the aqueous cleavage of the Ga-O bond of Ga(OH)2(H2O)-OGa(OH)2(H2O) (a cluster model of Ga2O3) by HO2⁻ (keeping its O-O bond), 3 further explicit waters, etchant at 1 mol/L, a path on which the metal first binds the new group by ωB97M-V/SMD//B3LYP-D4 (remark: this method missed its lab check; includes the metal's uptake of water; the metal may hold too few waters; forms with a further bridge, which can be much lower, were left out) => ΔG of INT3 vs. separated reactants (bond intact, new ligand other than H2O on the metal, 25 °C) -52.8 kJ/mol, Gibbs free energy of the fourth transition state (Ga-O bond cleavage) relative to the separated reactants at 25 °C -18.2 kJ/mol, relative Gibbs energy of the post-reaction complex (25 °C, separated reactants as zero) -31.1 kJ/mol
Ga-O cleavage reaction in the wet etch of Ga silicate by aqueous HF₂⁻ (model cluster Ga(OH)₂(H₂O)-OSi(OH)₃), microsolvated by 3 extra waters, 1 mol/L etchant, metal binds the entering ligand first by ωB97M-V/C-PCM//B3LYP-D4 (remark: this method missed its lab check; includes the metal's uptake of water; the metal may hold too few waters; forms with a further bridge, which can be much lower, were left out) => ΔG of INT3 vs. separated reactants (bond intact, new ligand other than H2O on the metal, 25 °C) -46.2 kJ/mol, Gibbs free energy of the fourth transition state (Ga-O bond cleavage) relative to the separated reactants at 25 °C -38.0 kJ/mol, relative Gibbs energy of the post-reaction complex (25 °C, separated reactants as zero) -41.7 kJ/mol
the aqueous cleavage of the Si-Si bond of SiH2(OH)-Si(OH)3 (a cluster model of silicon) by HF2⁻, 3 further explicit waters, etchant at 1 mol/L, associative path by LC-ωPBE-D3(BJ)/SMD//B3LYP-D4 (remark: this method missed its lab check) => Gibbs energy at 25 °C of the third reaction intermediate (bond broken, new group bonded to the center) minus that of the separated reactants 88.1 kJ/mol, Gibbs energy of the fourth intermediate relative to the separated reactants (with the bond broken and a new group on the center, 25 °C) 84.5 kJ/mol, Gibbs free energy of the fifth transition state (2 H transfers) relative to the separated reactants at 25 °C 79.9 kJ/mol, relative Gibbs energy of the post-reaction complex (25 °C, separated reactants as zero) -123.5 kJ/mol
cleavage of the Si–Ge bond by aqueous HF₂⁻ in the SiF₃-GeH₃ cluster model of SiGe, 3 additional explicit H₂O, etchant at 1 mol L⁻¹, associative reaction path by LC-ωPBE-D3(BJ)/SMD//B3LYP-D4 (remark: this method missed its lab check) => Gibbs energy at 25 °C of the third reaction intermediate (bond broken, new group bonded to the center) minus that of the separated reactants 19.8 kJ/mol, ΔG(isolated reactants → TS4 with 2 H transfers) at 25 °C 24.6 kJ/mol
bond-cleaving attack of F⁻ in water on the Ge–N bond of Ge(OH)₃-NH₂ (a model cluster for an oxidized Ge nitride surface), 3 additional explicit H₂O, etchant at 1 mol L⁻¹, associative reaction path by DLPNO-CCSD(T)/CBS//B3LYP-D4 plus ωB97M-V/SMD solvation (remark: this method missed its lab check) => G(INT3, adduct) − G(separated reactants) at 25 °C 31.3 kJ/mol, Gibbs free energy of the fourth transition state (Ge-N bond cleavage) relative to the separated reactants at 25 °C 39.5 kJ/mol, relative Gibbs energy of the post-reaction complex (25 °C, separated reactants as zero) 3.2 kJ/mol
SiF₃-OGe(OH)₃ + H2O (aqueous Si–O cleavage, SiGe oxide cluster model), extra explicit H2O: 3, medium: pure water, mechanism: associative by ωB97M-V/C-PCM//B3LYP-D4 (remark: this method missed its lab check) => G(INT3, adduct) − G(separated reactants) at 25 °C 20.6 kJ/mol, Gibbs free energy of the fourth transition state (Si-O bond cleavage) relative to the separated reactants at 25 °C 32.7 kJ/mol, relative Gibbs energy of the post-reaction complex (25 °C, separated reactants as zero) 27.5 kJ/mol
Si(OSiH₃)₃-NHSiH₃ + F⁻ reaction in water (Si–N cleavage, silicon oxynitride cluster model), 3 additional explicit H₂O, etchant at 1 mol L⁻¹, associative reaction path by LC-ωPBE-D3(BJ)/SMD//B3LYP-D4 (remark: this method missed its lab check) => G(INT3, adduct) − G(separated reactants) at 25 °C 31.8 kJ/mol, Gibbs free energy of the fourth transition state (Si-N bond cleavage) relative to the separated reactants at 25 °C 46.3 kJ/mol, relative Gibbs energy of the post-reaction complex (25 °C, separated reactants as zero) 15.7 kJ/mol
aqueous Si–Cl bond cleavage in SiCl₃-Cl by H2O with the assistance of HF, 3 additional explicit H₂O, etchant at 1 mol L⁻¹, associative reaction path by ωB97M-V/SMD//B3LYP-D4 (remark: this method missed its lab check) => G(INT3, adduct) − G(separated reactants) at 25 °C 21.2 kJ/mol, Gibbs free energy of the fourth transition state (Si-Cl bond cleavage) relative to the separated reactants at 25 °C 26.0 kJ/mol, relative Gibbs energy of the post-reaction complex (25 °C, separated reactants as zero) -20.6 kJ/mol
the aqueous cleavage of the Si-O bond of Si(NH2)2(OH)-OSiH3 (a cluster model of silicon oxynitride) by HF with H3O⁺, 3 further explicit waters, etchant at 1 mol/L, its parts already together, associative path by ωB97M-V/C-PCM//B3LYP-D4 (remark: this method missed its lab check) => G(INT3, adduct) − G(separated reactants) at 25 °C -119.8 kJ/mol, ΔG for forming the fourth intermediate, an adduct, from the isolated reactants at 25 °C -87.7 kJ/mol, relative free energy ΔG of the adduct IM5 at 25 °C (separated reactants taken as zero) -94.7 kJ/mol, ΔG‡ of the Si-O bond-breaking transition state TS6 with respect to the separated reactants at 25 °C -85.2 kJ/mol, relative Gibbs energy of the post-reaction complex (25 °C, separated reactants as zero) -109.1 kJ/mol
aqueous reaction Si(OH)₃-NHSiF₃ + HF₂⁻ (Si–N scission, SiN_x cluster model), 3 additional explicit H₂O, etchant at 1 mol L⁻¹, associative reaction path by r2SCAN-D4/SMD//B3LYP-D4 (remark: this method missed its lab check) => G(INT3, adduct) − G(separated reactants) at 25 °C 7.5 kJ/mol, Gibbs free energy of the fourth transition state (Si-N bond cleavage) relative to the separated reactants at 25 °C 9.8 kJ/mol, relative Gibbs energy of the post-reaction complex (25 °C, separated reactants as zero) -32.8 kJ/mol
breaking of the Si-N bond in a cluster model of SiCN, Si(NH₂)₃-N(CH₃)SiH₃, on reaction with H₃PO₄ in the aqueous phase, 3 additional explicit H₂O, etchant at 1 mol L⁻¹, associative reaction path by ωB97M-V/C-PCM//B3LYP-D4 (remark: this method missed its lab check) => G(INT3, adduct) − G(separated reactants) at 25 °C -43.1 kJ/mol, Gibbs free energy of the fourth transition state (Si-N bond cleavage) relative to the separated reactants at 25 °C -24.6 kJ/mol, relative Gibbs energy of the post-reaction complex (25 °C, separated reactants as zero) -48.2 kJ/mol
aqueous-phase scission by HF of the silicon–oxygen bond in SiF₃-OPO(OH)₂ (a cluster representing phosphorus-doped silica glass), 3 additional explicit H₂O, etchant at 1 mol L⁻¹, associative reaction path by r2SCAN-D4/SMD//B3LYP-D4 (remark: this method missed its lab check) => G(INT3, adduct) − G(separated reactants) at 25 °C -31.4 kJ/mol, ΔG‡ of TS4 measured from the separated reactants at 25 °C (Si–O scission and H transfer) -35.7 kJ/mol, relative Gibbs energy of the post-reaction complex (25 °C, separated reactants as zero) -40.8 kJ/mol
Si-N bond scission by aqueous HF in Si(NH₂)F₂-NHSiH₃ (a model cluster for Si3N4), 3 additional explicit H₂O, etchant at 1 mol L⁻¹, associative reaction path by DLPNO-CCSD(T)/CBS//B3LYP-D4 plus ωB97M-V/SMD solvation (remark: this method missed its lab check) => G(INT3, adduct) − G(separated reactants) at 25 °C -77.7 kJ/mol, Gibbs free energy of the fourth transition state (Si-N bond cleavage) relative to the separated reactants at 25 °C -50.0 kJ/mol, relative Gibbs energy of the post-reaction complex (25 °C, separated reactants as zero) -73.7 kJ/mol
the aqueous cleavage of the Ge-O bond of Ge(OH)F2-OGe(OH)3 (a cluster model of GeO2) by HCl, 3 further explicit waters, etchant at 1 mol/L, its parts already together, associative path by ωB97M-V/C-PCM//B3LYP-D4 (remark: this method missed its lab check) => G(INT3, adduct) − G(separated reactants) at 25 °C -1.9 kJ/mol, Gibbs free energy of the fourth transition state (Ge-O bond cleavage) relative to the separated reactants at 25 °C 7.9 kJ/mol, relative Gibbs energy of the post-reaction complex (25 °C, separated reactants as zero) 10.9 kJ/mol
reaction of NH₂OH, via its O atom, with the SiO₂ cluster model Si(OH)F₂-OSiH₃ that breaks the Si–O bond in aqueous solution, 3 additional explicit H₂O, etchant at 1 mol L⁻¹, associative reaction path by ωB97M-V/C-PCM//B3LYP-D4 (remark: this method missed its lab check) => G(INT3, adduct) − G(separated reactants) at 25 °C 52.6 kJ/mol, Gibbs free energy of the fourth transition state (Si-O bond cleavage) relative to the separated reactants at 25 °C 51.3 kJ/mol, relative Gibbs energy of the post-reaction complex (25 °C, separated reactants as zero) 12.6 kJ/mol
the aqueous cleavage of the Hf-N bond of Hf(NH2)3-NHHf(NH2)3 (a cluster model of a nitrogen-rich nitride of Hf) by H3PO4, 3 further explicit waters, etchant at 1 mol/L, a path on which the metal first binds the new group by ωB97M-V/SMD//B3LYP-D4 (remark: this method missed its lab check; includes the metal's uptake of water; the metal may hold too few waters; forms with a further bridge, which can be much lower, were left out) => ΔG of INT3 vs. separated reactants (bond intact, new ligand other than H2O on the metal, 25 °C) -606.2 kJ/mol, G(TS4) − G(separated reactants) for H transfer at 25 °C -574.6 kJ/mol, Gibbs energy of the fourth intermediate relative to the separated reactants (with the bond whole and a new group other than water on the metal, 25 °C) -584.4 kJ/mol, ΔG(TS5, Hf-N breaking) at 25 °C relative to separated reactants -529.4 kJ/mol, relative Gibbs energy of the post-reaction complex (25 °C, separated reactants as zero) -552.8 kJ/mol
aqueous Si-N scission of Si(NH₂)₂(OH)-NHSiH₃ (SiN cluster model) by 2 HF, reactants plus 3 explicit H2O, preformed etchant complex conc. 1 M, associative mechanism by r2SCAN-D4/SMD//B3LYP-D4 (remark: this method missed its lab check) => G(INT3, adduct) − G(separated reactants) at 25 °C -108.9 kJ/mol, ΔG for forming the fourth intermediate, an adduct, from the isolated reactants at 25 °C -74.2 kJ/mol, Gibbs energy of the hydrogen-transfer transition state TS5 referenced to infinitely separated reactants at 25 °C -70.0 kJ/mol, relative free energy ΔG of the adduct IM5 at 25 °C (separated reactants taken as zero) -69.0 kJ/mol, ΔG‡ of the Si-N bond-breaking transition state TS6 with respect to the separated reactants at 25 °C -58.5 kJ/mol, relative Gibbs energy of the post-reaction complex (25 °C, separated reactants as zero) -137.3 kJ/mol
rupture of the Ti–O linkage of Ti(OH)₃-OTi(OH)₃ (a molecular model of TiO₂) in water on attack by HO₂⁻ (whose O–O linkage stays intact), microsolvated by 3 extra waters, 1 mol/L etchant, metal binds the entering ligand first by ωB97M-V/C-PCM//B3LYP-D4 (remark: this method missed its lab check; includes the metal's uptake of water; the metal may hold too few waters; forms with a further bridge, which can be much lower, were left out) => ΔG of INT3 vs. separated reactants (bond intact, new ligand other than H2O on the metal, 25 °C) -86.0 kJ/mol, G(TS4) − G(separated reactants) for H transfer at 25 °C -39.9 kJ/mol, Gibbs energy of the fourth intermediate relative to the separated reactants (with the bond whole and a new group other than water on the metal, 25 °C) -63.5 kJ/mol, ΔG(TS5, Ti-O breaking) at 25 °C relative to separated reactants -35.5 kJ/mol, relative Gibbs energy of the post-reaction complex (25 °C, separated reactants as zero) -56.8 kJ/mol
H₃PO₄-promoted aqueous-phase hydrolysis of the Si-N linkage in the Si(NH₂)₃-N(CH₃)₂ cluster representing SiCN, 3 additional explicit H₂O, etchant at 1 mol L⁻¹, associative reaction path by ωB97M-V/C-PCM//B3LYP-D4 (remark: this method missed its lab check) => G(INT3, adduct) − G(separated reactants) at 25 °C -76.3 kJ/mol, Gibbs free energy of the fourth transition state (Si-O bond cleavage) relative to the separated reactants at 25 °C -17.6 kJ/mol, ΔG for forming the fourth intermediate, an adduct, from the isolated reactants at 25 °C -61.9 kJ/mol, Gibbs energy of the hydrogen-transfer transition state TS5 referenced to infinitely separated reactants at 25 °C -51.0 kJ/mol, relative free energy ΔG of the adduct IM5 at 25 °C (separated reactants taken as zero) -70.3 kJ/mol, ΔG‡ of the Si-N bond-breaking transition state TS6 with respect to the separated reactants at 25 °C -48.1 kJ/mol
cleavage of the Hf–O bond by aqueous HF₂⁻ in the Hf(OH)₃-OHf(OH)₃ cluster model of HfO₂, microsolvated by 3 extra waters, 1 mol/L etchant, metal binds the entering ligand first by r2SCAN-D4/SMD//B3LYP-D4 (remark: this method missed its lab check; includes the metal's uptake of water; the metal may hold too few waters; forms with a further bridge, which can be much lower, were left out) => ΔG of INT3 vs. separated reactants (bond intact, new ligand other than H2O on the metal, 25 °C) -164.4 kJ/mol, Gibbs free energy of the fourth transition state (Hf-O bond cleavage) relative to the separated reactants at 25 °C -119.3 kJ/mol, relative Gibbs energy of the post-reaction complex (25 °C, separated reactants as zero) -126.6 kJ/mol
H₃PO₄-promoted aqueous-phase hydrolysis of the Si-O linkage in the Si(OH)₂F-OSiH₃ cluster representing SiO₂, 3 additional explicit H₂O, etchant at 1 mol L⁻¹, associative reaction path by LC-ωPBE-D3(BJ)/SMD//B3LYP-D4 (remark: this method missed its lab check; a structure keeps a stray imaginary mode) => G(INT3, adduct) − G(separated reactants) at 25 °C 43.1 kJ/mol
the aqueous oxidation of the Ge-Si bond of Ge(OH)3-SiH3 (a cluster model of SiGe) by H2O2, 3 further explicit waters, etchant at 1 mol/L, multistep oxidation by r2SCAN-D4/SMD//B3LYP-D4 (remark: this method missed its lab check) => Gibbs energy of the third intermediate relative to the separated reactants (with the bond broken and nothing in its place, 25 °C) 20.7 kJ/mol, Gibbs energy of the fourth intermediate relative to the separated reactants (with the bond broken and nothing in its place, 25 °C) -20.9 kJ/mol, Gibbs energy of the fifth transition state relative to the separated reactants (Ge-O forms, O-O breaks and H transfer, 25 °C) 21.1 kJ/mol, relative Gibbs energy of the post-reaction complex (25 °C, separated reactants as zero) -424.7 kJ/mol
oxidative attack of aqueous HO₂⁻ on the Ge–Si bond of the Ge(SiH₃)(OH)₂–SiH₃ cluster model of SiGe, explicit solvation by 2 extra waters, 1 molar etchant, oxidation in more than one elementary step by LC-ωPBE-D3(BJ)/SMD//B3LYP-D4 (remark: this method missed its lab check) => Gibbs energy of the third intermediate relative to the separated reactants (with the bond broken and nothing in its place, 25 °C) 17.2 kJ/mol, Gibbs energy of the fourth transition state relative to the separated reactants (Ge-O forms and O-O breaks, 25 °C) 62.9 kJ/mol, relative Gibbs energy of the post-reaction complex (25 °C, separated reactants as zero) -448.2 kJ/mol
Si-N bond scission by aqueous HF in Si(NH₂)₂F-NHSiH₃ (a model cluster for Si3N4), 3 additional explicit H₂O, etchant at 1 mol L⁻¹, associative reaction path by LC-ωPBE-D3(BJ)/SMD//B3LYP-D4 (remark: this method missed its lab check) => G(INT3, adduct) − G(separated reactants) at 25 °C -86.9 kJ/mol, ΔG for forming the fourth intermediate, an adduct, from the isolated reactants at 25 °C -41.1 kJ/mol, Gibbs energy of the hydrogen-transfer transition state TS5 referenced to infinitely separated reactants at 25 °C -36.0 kJ/mol, relative free energy ΔG of the adduct IM5 at 25 °C (separated reactants taken as zero) -51.7 kJ/mol, ΔG‡ of the Si-N bond-breaking transition state TS6 with respect to the separated reactants at 25 °C -29.4 kJ/mol, relative Gibbs energy of the post-reaction complex (25 °C, separated reactants as zero) -108.9 kJ/mol
aqueous cleavage of the B-N bond of B(OH)2-NHB(NH2)2 (a cluster model of boron nitride) by F⁻, 3 additional explicit H₂O, etchant at 1 mol L⁻¹, associative reaction path by r2SCAN-D4/SMD//B3LYP-D4 (remark: this method missed its lab check) => G(INT3, adduct) − G(separated reactants) at 25 °C 51.6 kJ/mol, Gibbs free energy of the fourth transition state (B-N bond cleavage) relative to the separated reactants at 25 °C 60.8 kJ/mol, relative Gibbs energy of the post-reaction complex (25 °C, separated reactants as zero) 3.2 kJ/mol
aqueous cleavage of the Si-O bond of Si(OH)2-O in the ring Si(OH)2O(SiH2O)4 (a cluster model of SiO2) by HF with H3O⁺, reactants plus 3 explicit H2O, preformed etchant complex conc. 1 M, associative mechanism by PBE0-D3(BJ)/SMD//B3LYP-D4 (remark: this method missed its lab check) => G(INT3, adduct) − G(separated reactants) at 25 °C 41.4 kJ/mol, Gibbs free energy of the fourth transition state (Si-O bond cleavage) relative to the separated reactants at 25 °C 52.6 kJ/mol, relative Gibbs energy of the post-reaction complex (25 °C, separated reactants as zero) 7.5 kJ/mol
aqueous cleavage of the Si-O bond of SiF3-OAs(OH)2 (a cluster model of arsenic-doped oxide) by F⁻, 3 additional explicit H₂O, etchant at 1 mol L⁻¹, associative reaction path by PBE0-D3(BJ)/SMD//B3LYP-D4 (remark: this method missed its lab check) => G(INT3, adduct) − G(separated reactants) at 25 °C -3.6 kJ/mol, Gibbs free energy of the fourth transition state (Si-O bond cleavage) relative to the separated reactants at 25 °C -1.7 kJ/mol, relative Gibbs energy of the post-reaction complex (25 °C, separated reactants as zero) -26.3 kJ/mol
the aqueous cleavage of the Si-N bond of Si(NH2)3-N(SiH3)2 (a cluster model of silicon nitride) by two HF, 3 further explicit waters, etchant at 1 mol/L, its parts already together, associative path by PBE0-D3(BJ)/SMD//B3LYP-D4 (remark: this method missed its lab check) => G(INT3, adduct) − G(separated reactants) at 25 °C -92.3 kJ/mol, ΔG(isolated reactants → TS4 with 2 H transfers) at 25 °C -18.8 kJ/mol, ΔG for forming the fourth intermediate, an adduct, from the isolated reactants at 25 °C -26.2 kJ/mol, ΔG(TS5, Si-N breaking) at 25 °C relative to separated reactants -19.3 kJ/mol, relative Gibbs energy of the post-reaction complex (25 °C, separated reactants as zero) -103.1 kJ/mol
aqueous reaction SiF₃-NHSiH₃ + H₂PO₄⁻ (Si–N scission, SiN_x cluster model), 3 additional explicit H₂O, etchant at 1 mol L⁻¹, associative reaction path by r2SCAN-D4/SMD//B3LYP-D4 (remark: this method missed its lab check) => G(INT3, adduct) − G(separated reactants) at 25 °C -49.4 kJ/mol, Gibbs free energy of the fourth transition state (Si-N bond cleavage) relative to the separated reactants at 25 °C -14.6 kJ/mol, relative Gibbs energy of the post-reaction complex (25 °C, separated reactants as zero) -56.1 kJ/mol
aqueous acid attack by H₃O⁺ on cluster-modeled SiBN (Si(NH₂)₃-NHBH₂) with hydrolytic Si-N bond rupture, 3 additional explicit H₂O, etchant at 1 mol L⁻¹, associative reaction path by ωB97M-V/SMD//B3LYP-D4 (remark: this method missed its lab check) => G(INT3, adduct) − G(separated reactants) at 25 °C -103.0 kJ/mol, Gibbs energy of the fourth transition state relative to the separated reactants (Si-N breaks and 3 H transfers, 25 °C) 18.7 kJ/mol, relative Gibbs energy of the post-reaction complex (25 °C, separated reactants as zero) -123.2 kJ/mol
aqueous hydrolysis of the Si-N bond of Si(NH₂)₂F-NHSiH₃ (Si3N4 cluster model) assisted by ethylenediamine (EDA), 3 additional explicit H₂O, etchant at 1 mol L⁻¹, associative reaction path by ωB97M-V/SMD//B3LYP-D4 (remark: this method missed its lab check) => G(INT3, adduct) − G(separated reactants) at 25 °C 16.1 kJ/mol, relative Gibbs energy of the post-reaction complex (25 °C, separated reactants as zero) -40.0 kJ/mol
Y–O bond cleavage in the yttrium silicate cluster model Y(OH)₂(H₂O)–OSi(OH)₃ by aqueous H₂O₂ with the reagent's O–O bond left intact, microsolvated by 3 extra waters, 1 mol/L etchant, metal binds the entering ligand first by PBE0-D3(BJ)/SMD//B3LYP-D4 (remark: this method missed its lab check; includes the metal's uptake of water; the metal may hold too few waters; forms with a further bridge, which can be much lower, were left out) => ΔG of INT3 vs. separated reactants (bond intact, new ligand other than H2O on the metal, 25 °C) -29.0 kJ/mol, Gibbs free energy of the fourth transition state (Y-O bond cleavage) relative to the separated reactants at 25 °C -9.8 kJ/mol, relative Gibbs energy of the post-reaction complex (25 °C, separated reactants as zero) -33.0 kJ/mol